Calculated properties

| crystal | case | theory | remark | result |
|---|---|---|---|---|
| α-cristobalite SiO2(101) with 4.9 single silanols per nm² | surface O atom (bonded to Si, and to Mo of the adsorbate; 0.4 Å below the adsorbate-free surface's top heavy atom) beside the adsorbed product of the step O-Mo(NMe2)3* + H2O → O-Mo(NMe2)2(OH)* + HNMe2 (earlier: Mo(NMe2)4 binds at O-H and loses NMe2 as HNMe2), coverage 0.61 per nm² | PBEsol ΔSCF on r²SCAN+rVV10 geometries | its lab check passed, but had no case like this; not fully relaxed in its magnetic state; the product may have lower forms | E_B(O 1s) (adsorbate-free surface E_vac = 0, calibrated to one experimental line) 536.68 eV; O 1s binding energy shift relative to the substrate peak -1.26 eV |
| H-saturated Si(001)-(2×1) with in-plane strain ε_xx = ε_yy = +1.5% | neutral Sb atom on Si's site, calculated in a cell of 2.44 square nanometers | HSE06-D3(BJ)//r²SCAN+rVV10 | a state is metallic, and so sensitive to the k-mesh; its electronic state is in doubt; its k-points omit Γ, so the gap may be too wide | calculated gap of the thin slab with its surface states (with Sb in the third atomic layer (between the dimer rows)) 0.10 eV; highest occupied level of the slab (with Sb in the third atomic layer (between the dimer rows), relative to vacuum) -3.58 eV; lowest unoccupied level of the slab (with Sb in the third atomic layer (between the dimer rows), relative to vacuum) -3.48 eV; calculated gap of the thin slab with its surface states (with Sb in the third atomic layer (under a dimer row)) 0.12 eV; highest occupied level of the slab (with Sb in the third atomic layer (under a dimer row), relative to vacuum) -3.62 eV; lowest unoccupied level of the slab (with Sb in the third atomic layer (under a dimer row), relative to vacuum) -3.50 eV |